DFT results

1. HfNbSe4 in R3m: r2SCAN+rVV10 (remark: the magnetic order is undecided) maximum atomic magnetic moment μ_max 0.59 μB, volume magnetization μ0M 0.07 T, magnitude of the spin polarisation of the Fermi-level density of states 68 %, min(E_non-FM) − EFM 0.0 meV per magnetic atom
2. U9Si2C8 in I4/mmm: PBE maximum atomic magnetic moment μ_max 1.67 μB, volume magnetization μ0M 0.06 T, magnitude of the spin polarisation of the Fermi-level density of states 24 %, min(E_non-FM) − EFM -19 meV per magnetic atom
3. CsMo3S6 in P-62m: r2SCAN+rVV10 (remark: the magnetic order is undecided) maximum atomic magnetic moment μ_max 0.21 μB, volume magnetization μ0M 0.05 T, magnitude of the spin polarisation of the Fermi-level density of states 68 %, min(E_non-FM) − EFM 0.0 meV per magnetic atom
4. wolframite-type MnMoO4: r2SCAN+U maximum atomic magnetic moment μ_max 4.11 μB, volume magnetization μ0M 0.00 T, min(E_non-FM) − EFM -6.5 meV per magnetic atom